Calculated properties

r²SCAN predicts that an O atom (bonded to 2 In and 2 Zn; 3.88 Å from the defect) at an O vacancy (charge +2; the missing O was bonded to 1 In, 1 Ga and 1 Zn; nearest metals Ga at 2.3 Å, In at 2.5 Å, Zn at 2.7 Å, Ga at 2.7 Å and Ga at 3.2 Å) in a-InGaZnO4 (remark: such values missed their lab check; a learned potential made the glass) has a ¹⁷O quadrupolar coupling constant C_Q of -1.68 MHz and an asymmetry ηQ of the quadrupole coupling tensor of 0.75.
LAK on r²SCAN geometries gives an O atom (bonded to 1 In, 1 Ga and 1 Zn; 2.93 Å from the defect) at interstitial H (charge -1; as H on metal; nearest metals In at 1.9 Å, In at 1.9 Å, In at 2.9 Å, Zn at 3.3 Å and Ga at 3.4 Å) in amorphous indium gallium zinc oxide with an atomic ratio of In:Ga:Zn = 2:1:1 (remark: such values missed their lab check; a learned potential made the glass; usually not the lowest form at this charge) a ¹⁷O quadrupolar coupling constant C_Q of 4.57 MHz.